Computed values

## Nb6Cu7 (space group R-3m)
r2SCAN results
lattice parameter along the a axis: 4.939 angstrom
c lattice constant: 26.59 angstrom
ρ: 8.890 g cm⁻³
average nearest-neighbor distance: 2.546 angstrom
closest atom–atom distance: 2.448 angstrom

## Sb2Se2Te (space group R3m), substitutional As impurity at the Sb site (AsSb) (next to 3 Se and 3 Te), 1 in 14
rev-vdW-DF2 results
remark: doubtful: it includes the strain energy of another functional's geometry
energy of substitution: 0.35 eV

## ordered Zr0.5Ti0.5O2 (space group Pmn2_1)
SevenNet-0 (machine-learned potential) results
average volume per atom: 13.3 Å3/atom

## ordered Hf0.25Zr0.75Se2 (space group R-3m), 2D sheet, 3 layers
HSE06+D3 results
average nearest-neighbor distance: 2.670 angstrom
thickness between the outermost atoms: 16.00 angstrom
mean spacing of neighbouring layers: 6.433 angstrom

## RbKBi2O4 (space group C2), (100) surface, 16.3 Å film
PBEsol results
conduction band minimum below the vacuum level: 3.25 eV

## YSbS3 (space group P2_1/m), (010) surface, 6.1 Å film
r2SCAN results
calculated direct band gap: 1.371 eV

## AgAl7 (space group R-3m), (11-20) surface, 7.2 Å film
r2SCAN results
WF: 4.06 eV

## Ca3Mg2Al7 (space group C2/m), (100) surface, 4.6 Å film
PBEsol results
average nearest-neighbor distance: 2.872 angstrom
distance between the top and bottom atomic planes of the slab: 3.752 angstrom
closest atom–atom distance: 2.721 angstrom